Calculations on the Ta(Hf)–La(Zr) center in hafnium zirconium oxide HfZrO4 in Pc (polar orthorhombic phase, Hf and Zr in alternate (001) planes, charge +1, spin 1/2, about C1 symmetry, nucleus: O with 2 Zr at 2.03 to 2.18 Å and 1 Hf at 2.13 Å, 4.56 Å from the atom with the most spin) with HSE06 hybrid DFT (remark: a lower, rearranged state exists) yield an isotropic ¹⁷O hyperfine coupling a of -2.49 MHz, an axial ¹⁷O hyperfine coupling b (A∥ = a + 2b) of -3.05 MHz, a quadrupole coupling eQVzz/h of ¹⁷O of 1.40 MHz, a field-gradient asymmetry η of 0.76, a net spin on the atom (in its Voronoi cell) of 0.017 electrons and a net p spin on the atom (in its PAW sphere) of 0.015 electrons.

With PBEsol on HSE06 geometries, we obtain for the point defect Cr(Zr) in baddeleyite (ZrO2) (charge -1, spin 3/2, about C1 symmetry, nucleus: O with 1 Cr at 1.94 Å and 2 Zr at 2.05 to 2.07 Å, 1.94 Å from the atom with the most spin) an isotropic ¹⁷O hyperfine coupling a of 1.99 MHz, an axial ¹⁷O hyperfine coupling b (A∥ = a + 2b) of 2.08 MHz, a quadrupole coupling eQVzz/h of ¹⁷O of -2.05 MHz and a net spin on the atom (in its Voronoi cell) of 0.015 electrons.

With r2SCAN on HSE06 geometries, we obtain for the V(O)–Ti(Mg) center in B1 MgO (charge +1, spin 1/2, about C2v symmetry, nucleus: O with 6 Mg at 2.07 to 2.11 Å, 4.67 Å from the atom with the most spin, mean of 2 alike) (remark: in a test radical the isotropic part was over 25% off the all-electron value) an isotropic ¹⁷O hyperfine coupling a of 3.15 MHz and an axial ¹⁷O hyperfine coupling b (A∥ = a + 2b) of 0.27 MHz.

With PBEsol on HSE06 geometries, we obtain for Y on Hf's site next to interstitial Li in monoclinic HfO2 in P21/c (charge -1, spin 1/2, about C1 symmetry, nucleus: O with 4 Hf at 2.11 to 2.25 Å, 2.14 Å from the atom with the most spin) (remark: this charge is never the stable one) an isotropic ¹⁷O hyperfine coupling a of -0.89 MHz, an axial ¹⁷O hyperfine coupling b (A∥ = a + 2b) of -6.04 MHz, a quadrupole coupling eQVzz/h of ¹⁷O of -0.60 MHz and a net spin on the atom (in its Voronoi cell) of 0.078 electrons.

With DD-PBE0 on HSE06 geometries, we obtain for the Li(i)–B(Si) center in quartz (SiO2) in P3221 (charge -1, spin 1/2, about C1 symmetry, nucleus: O with 2 Si at 1.59 to 1.66 Å, 1.66 Å from the atom with the most spin) (remark: this charge is never the stable one) an isotropic ¹⁷O hyperfine coupling a of -23.6 MHz, an axial ¹⁷O hyperfine coupling b (A∥ = a + 2b) of -3.24 MHz, a quadrupole coupling eQVzz/h of ¹⁷O of -5.59 MHz and a net spin on the atom (in its Voronoi cell) of 0.024 electrons.

With PBEsol on HSE06 geometries, we obtain for the point defect Ir(In) in bixbyite In2O3 in Ia-3 (charge +3, spin 3/2, on the In site with 6 O at a mean 2.18 Å, about S6 symmetry, nucleus: O with 1 Ir at 1.93 Å and 3 In at 2.27 to 2.38 Å, 1.93 Å from the atom with the most spin, mean of 6 alike) an isotropic ¹⁷O hyperfine coupling a of -2.32 MHz, an axial ¹⁷O hyperfine coupling b (A∥ = a + 2b) of 4.23 MHz, a quadrupole coupling eQVzz/h of ¹⁷O of -3.98 MHz and a net spin on the atom (in its Voronoi cell) of 0.164 electrons.

Calculations on the V(Al)–Zn(Al) center in corundum (Al2O3) (charge -2, spin 1, about C1 symmetry, nucleus: O with 3 Al at 1.82 to 2.01 Å and 1 Zn at 2.15 Å, 4.92 Å from the atom with the most spin) with HSE06 hybrid DFT yield an isotropic ¹⁷O hyperfine coupling a of -16.0 MHz, an axial ¹⁷O hyperfine coupling b (A∥ = a + 2b) of -10.2 MHz, a quadrupole coupling eQVzz/h of ¹⁷O of 2.53 MHz, a field-gradient asymmetry η of 0.63, a net spin on the atom (in its Voronoi cell) of 0.116 electrons and a net s spin on the atom (in its PAW sphere) of 0.005 electrons.